First-principles data

When the Pt_Si defect in 3C-CSi (overall spin moment 1 μB when the defect charge is +1, 2 μB when it is 0) is calculated with HISS (remark: the spin is unsure), the configuration-coordinate difference ΔQ between the q = +1 and q = 0 equilibrium geometries is 0.76 amu^½ Å and the largest single-atom relaxation between charge states +1 and 0 is 0.06 Å.